When antipolar o-ZrO2 (Pbca) with 6.25% Sc cation substitution compensated by 1.56% vacancies on the O sublattice (-1% biaxial strain relative to the polar phase's (111) plane, lowest-energy orientation for this phase, one Zr30Sc2O63 SQS cell) is calculated with r²SCAN+rVV10, the Q_Bader(Sc), mean is 2.11 e, the Q_Bader(Zr), mean is 2.69 e and the Q_Bader(O), mean is -1.35 e.

We ran ωB97M(2)//ωB97M-V on the gas-phase reaction Ti(NMe2)3(OtBu) → Ti(NMe2)3(OH) + Me2C=CH2 (remark: not checked against measurements) and found that its one-step enthalpy of the transition state relative to the reactants at 298 K is 246.0 kJ/mol.

When gaseous TaCl4(SMe)⁺ (doublet, cation of: tetrachloro(methanethiolato)tantalum) is calculated with ωB97X-D3(BJ), the largest angle subtended at Ta by Cl and S is 179 °.

We ran r²SCAN+rVV10 on charge-compensated Al-doped tetragonal HfO2 (P42/nmc) with Al on 12.5% of cation sites and vacancies on 3.12% of O sites (0% biaxial strain relative to the polar phase's (111) plane, lowest-energy orientation for this phase, one Hf28Al4O62 SQS cell) (remark: the tetragonal cell is distorted, and is tetragonal only on average) and found that its theoretical density is 9.606 g/cc and its effective polar optical phonon frequency is 283 1/cm.

We ran DD-PBE0 on HSE06 geometries on the point defect In_i in zinc-blende InP (charge +2, spin 1/2, about Td symmetry, nucleus: P with 4 In at 2.52 to 2.57 Å, 4.96 Å from the atom with the most spin, mean of 12 alike) and found that its site spin magnetisation (Voronoi-cell integration) is 0.003 electrons.

We ran PBEsol on anatase TiO2 with 2 Al for Ti and 1 O vacancy in 8 formula units (lowest arrangement found, (101) film at -2% biaxial strain, space group P-1) (remark: not checked against measurements; the anatase cell is partly reconstructed; functionals give different space groups; for one orientation of the dopants) and found that its computed band gap Eg is 2.7 eV.

We ran PBEsol + Boltzmann transport with a constant mean free path on Na2CdPb (#216) (r2SCAN-optimized geometry) (remark: the same calculation in r2SCAN missed its lab check) and found that its low-field ordinary Hall constant at 295 K (positive if hole-like) is -12.9 ×10⁻¹⁰ m³/C.

We ran optB88-vdW//rev-vdW-DF2 on COH* → OH* + C* on O-precovered Ru(0001) (9.8 O/nm²) (slab cell with a surface area of 1.02 nm²) (remark: the same calculation in rev-vdW-DF2 missed its lab check on clean surfaces' barriers; the barrier may be too high, as the path starts above the reactants' lowest state) and found that its barrier height from the adsorbed reactant to the transition state is 2.22 eV, its Ea,rev (from separately adsorbed products) is 1.10 eV and its transition-state destabilization relative to the clean surface, both energies referenced to the gas (positive = less stable) is 1.53 eV.

When wurtzite ZnO with Cd on 41.7% of the cation sites (stress-free, one quasi-random Zn28Cd20O48 cell, uniform polarization reversal through the layered hexagonal structure) is calculated with r²SCAN+rVV10 (remark: this method missed its lab check; real films switch at far lower fields), the intrinsic coercive field for forward switching, from the steepest slope of the energy path is 12.3 MV/cm and the intrinsic switching field from the maximum slope of the energy path, backward is 12.4 MV/cm.

We ran PBEsol on charge-compensated Ga-doped tetragonal Hf0.5Zr0.5O2 (P42/nmc) with Ga on 6.25% of cation sites and vacancies on 1.56% of O sites (-2% biaxial strain relative to the polar phase's (001) plane, lowest-energy orientation for this phase, one Hf15Zr15Ga2O63 SQS cell) (remark: not checked against measurements; the tetragonal cell is distorted, and is tetragonal only on average) and found that its computed band gap Eg (counting any defect levels) is 4.1 eV.

We ran PBEsol ΔSCF on r²SCAN+rVV10 geometries on a C atom (bonded to O and Ru; one of 2 alike) of intact adsorbed tricarbonyl(1,3-cyclohexadiene)ruthenium on clean TiN(100) (adsorbate coverage of 0.86 per nm²) (remark: its lab check passed, but had no case like this) and found that its C 1s core-electron binding energy (CEBE) from EF on a scale anchored to one measured line is 286.31 eV.

We ran transition-state theory on rev-vdW-DF2//r²SCAN+rVV10 on the reaction O-H* + AlCl3 → O-AlCl2* + HCl on amorphous SiO2 with 4.1 OH per nm² (1.45 nm² cell, gas at 10 Pa) (remark: this method missed its lab check on sticking probabilities; one patch of a glass that a learned potential made; the slab has a lower form) and found that its log10 kr (reverse reaction, kr in s⁻¹) at 250 °C is 12.2 and its log10 of the reaction probability per impingement at T = 250 °C is 0.0.

When Si on N's site next to interstitial O in beta-Si3N4 (P63/m) (charge 0, spin 1/2, on the N site with 3 Si at a mean 1.74 Å, about C1 symmetry, nucleus: Si with 4 N at 1.71 to 1.74 Å, 3.44 Å from the atom with the most spin) is calculated with PBEsol on HSE06 geometries (remark: this charge is never the stable one), the site spin magnetisation (Voronoi-cell integration) is 0.003 electrons.

We ran LAK on Au2PbP2 (#63) (r2SCAN-optimized geometry with lattice parameters a < c < b) and found that its ballistic conductance per unit area across the (001) plane is 0.441 ×10¹⁵ S/m², its ballistic conductance per unit area across the (100) plane is 0.519 ×10¹⁵ S/m², its ballistic conductance per unit area across the (010) plane is 0.386 ×10¹⁵ S/m², its ballistic conductance per unit area across the (110) plane is 0.521 ×10¹⁵ S/m², its ballistic conductance per unit area across the (101) plane is 0.522 ×10¹⁵ S/m² and its ballistic conductance per unit area across the (011) plane is 0.445 ×10¹⁵ S/m².

When the loss of F⁻ from Si(CF3)F2 on gas-phase electron attachment to leave neutral Si(CF3)F is calculated with r²SCAN-D4//ωB97X-D3(BJ) (remark: not checked against measurements), the Eth (thermochemical, 0 K) is 2.03 eV.

We ran r²SCAN on the point defect H_i in ferroelectric orthorhombic HfO2 (charge +1, C1 symmetry, local vibrational mode: the highest of 3, mainly a stretch of O-H) and found that its harmonic frequency ω is 3566 1/cm, its harmonic wavenumber with deuterium substituted for the hydrogen atom of the defect is 2593 1/cm and its harmonic wavenumber after ¹⁶O → ¹⁸O isotopic substitution of one oxygen atom 0.97 Å from the defect's hydrogen is 3555 1/cm.